Simulation summary

According to r2SCAN meta-GGA, HfZr2GeO8 (Cmmm, orthorhombic) has a formation energy of -3.25 eV per atom. At the MACE-MPA-0 (machine-learned potential) level, Mn2Pt3Au3 (Pmmm) (remark: without LO-TO splitting) shows a highest Γ-point phonon frequency of 184 cm⁻¹. According to r2SCAN meta-GGA, B2PSb (I-42d, tetragonal) (on the lattice of B2PAs) has a stiffness matrix element C33 of 373.1 GPa, a stiffness matrix element C44 of 186.0 GPa, a Poisson's ratio νH in the Hill approximation of 0.228, an aggregate compressional wave velocity VP of 8.626 km/s, a S-wave velocity of the polycrystalline material of 5.120 km/s and a Debye temperature (elastic) of 725.1 K. According to r²SCAN+D3(BJ), SiI3At (Pmn2_1, orthorhombic) (at 6 GPa) has an electron effective mass of 0.43 m₀. According to MACE-MPA-0 (machine-learned potential), ordered EuS0.5Te0.5 (P4/mmm, tetragonal) has a frequency of the lowest Γ-point optical mode (negative values denote imaginary frequencies) of 37.45 cm⁻¹. At the r2SCAN meta-GGA level, InAl2AsSb2 (Cm, monoclinic) shows a density of 4.675 g/cm3, a mean nearest-neighbour distance of 2.575 angstrom, a lattice parameter along the a axis of 14.38 angstrom, a b-axis length of 4.327 angstrom, a length of lattice vector c of 6.137 angstrom and a conventional-cell β of 115.0 °. At the DD-PBE0 level, ordered Ba0.5Sr0.5PbSe2 (P2/m, monoclinic) shows a calculated lowest direct band-gap energy E_dir of 2.060 eV. At the r2SCAN meta-GGA level, K2Ru4As3P (Amm2) shows an average volume per atom of 21.3 Å³ per atom. At the BEEF-vdW level, C4H4N8 (P2_1/c, monoclinic) (at 1 GPa) (remark: doubtful) shows an orientationally averaged effective hole mass (harmonic average) of 3.892 m₀. According to r²SCAN+D3(BJ), AlP2N3 (P-3m1, trigonal) has a density of 3.020 g/cm3, a mean nearest-neighbour distance of 1.796 angstrom, a lattice parameter along the a axis of 3.094 angstrom, a length of lattice vector c of 17.36 angstrom and a P-site bond length averaged over the 3 nearest neighbours of 1.800 angstrom. At the r²SCAN+rVV10 level, CS2 (P4_2/mnm, tetragonal) (at 2 GPa) shows an electron effective mass of 0.86 m₀. At the r2SCAN meta-GGA level, Pt3Cu4 (R3m, rhombohedral) shows a D(E) averaged from about 0.2 eV below to about 0.2 eV above EF of 0.462 states/eV per atom.